Simulation summary

amorphous InGaZnO4 of low density (5.24 g/cm³), Ga atom (bonded to 3 O and 1 H; to 4 O without the defect; 1.90 Å from the defect) at an O vacancy holding two H (charge +2; as one H on metal and a hydroxyl; the missing O was bonded to 2 Ga and 1 Zn; nearest metals Ga at 1.7 Å, Ga at 1.9 Å, In at 4.0 Å, Ga at 4.0 Å and Zn at 4.2 Å) by HSE06 on r²SCAN geometries (remark: such values missed their lab check; a learned potential made the glass) -> ⁷¹Ga quadrupolar coupling constant C_Q 41.1 MHz